First-principles data

Formula & Space group & Functional & Density of states within about 0.4 eV of the Fermi level [states/eV per atom] \\
\hline
Hf4TaSe10 & P-3m1 & r²SCAN+D3(BJ) & 0.209 \\
ScNi2Cu4 & I4/mmm & mBEEF & 0.623 \\